First-principles data

Formula; Symmetry; Case; Method; Remark; Mean outward displacement of first-shell atoms from the defect site [Å]; Maximum atomic displacement in the host lattice [Å]
Hf3Se2Te4; P3m1; neutral Se vacancy (site 1 of 2), 36-atom cell; r²SCAN+D3(BJ); -; 0.026; 0.029
cubic RhCo2; Fd-3m; neutral V_Co center, 24 atoms per supercell; PBEsol; -; -0.125; 0.139
orthorhombic AgCuSbS4; Imma; neutral Cu_Sb center, 28 atoms per supercell; r²SCAN; -; -0.124; 0.183
Fr2RbBiF6; Fm-3m; neutral Rb-on-Fr antisite, 40-atom cell; r²SCAN; doubtful: the cell's symmetry or starting geometry may have kept it from a lower structure; -0.071; 0.071
monoclinic Sn2Sb2Te5; Cm; neutral V_Sb center (site 2 of 2), 36 atoms per supercell; PBEsol; -; 0.054; 0.507
monoclinic Hg4SiSe6; Cc; neutral V_Se center (site 4 of 6), 44 atoms per supercell; HSE06; -; -0.101; 2.627
cubic Zr2Co6B; Fm-3m; neutral V_Zr center, 36 atoms per supercell; r²SCAN; -; -0.060; 0.075
orthorhombic YRhGe; Pnma; neutral V_Ge center, 24 atoms per supercell; r²SCAN; -; 0.181; 0.252
rhombohedral Ba2Pd6SiP; R-3m; neutral V_Pd center, 30 atoms per supercell; r²SCAN; -; 0.091; 0.252
tetragonal MgSc5Pt4; P4/mmm; neutral V_Mg center, 40 atoms per supercell; r²SCAN; -; -0.036; 0.521
triclinic LaFeAl11; P-1; neutral V_Al center (next to 10 Al), 26 atoms per supercell; r²SCAN; -; -0.066; 0.193
rhombohedral Au2Cu3; R-3m; neutral V_Cu center, 35 atoms per supercell; r²SCAN; -; -0.050; 0.132
monoclinic Sn2Ge5Se2Te5; Cm; neutral Sn_Ge center (site 4 of 5), 42 atoms per supercell; r²SCAN; -; 0.087; 0.115
rhombohedral Al5P2Sb3; R3m; neutral V_P center (site 1 of 2), 70 atoms per supercell; r²SCAN; -; -0.423; 1.711
monoclinic Sn2Si6C7Ge; Cm; neutral V_Sn center (site 2 of 2), 32 atoms per supercell; r²SCAN; -; 0.099; 0.222
tetragonal Ba4Nb3O10; I4/mmm; neutral V_Ba center (12-fold site), 34 atoms per supercell; r²SCAN; -; 0.023; 0.135
hexagonal Nb2CN; P-6m2; neutral V_C center (site 2 of 2), 48 atoms per supercell; r²SCAN; -; 0.060; 0.060
Ba6Bi3O2; I4/mmm; neutral O vacancy, 33-atom cell; r²SCAN; -; 0.264; 0.387
rhombohedral Hf3Zr2C4N; R-3m; neutral V_Hf center (site 1 of 2), 30 atoms per supercell; r²SCAN; doubtful: the cell's symmetry or starting geometry may have kept it from a lower structure; 0.135; 0.138
monoclinic In6NP3As2; Pm; neutral V_In center (site 5 of 6), 24 atoms per supercell; PBEsol; -; -0.035; 1.143
rhombohedral YInSe2; R3m; neutral V_Y center, 28 atoms per supercell; r²SCAN; -; -0.032; 3.570
trigonal TiNbGaC; P-3m1; neutral V_C center (next to 6 Nb), 32 atoms per supercell; r²SCAN; -; 0.001; 0.032
tetragonal MnNi3; I4/mmm; neutral Mn_Ni center (site 2 of 2), 32 atoms per supercell; r²SCAN; "not the ground state; doubtful: the run may have ended in a false, metastable or unconverged electronic or spin state"; 0.033; 0.092
hexagonal Ba2AgAuSb2; P-6m2; neutral Ag_Ba center, 24 atoms per supercell; r²SCAN; -; -0.022; 0.102